DFT results

RhPdZnAl (space group P4mm), at 12 GPa by N12 (remark: without LO-TO splitting) → highest phonon wavenumber at q = 0 (without LO–TO splitting) 340 1/cm
Co2HfSi2 (space group I4/mmm), +3% biaxial strain in the (100) plane, other dimensions held by DFT-LDA → average DOS within approximately ±0.2 eV of the Fermi level 0.578 states/eV per atom
Sn9Si (space group R3m) by HSE06 hybrid DFT → V/N 33.5 A^3/atom
La4Pt3O8 (space group I4/mmm), on the lattice of La4Ni3O8 by DFT (PBEsol) → lowest ω_opt(Γ) (< 0 if imaginary) -148.2 1/cm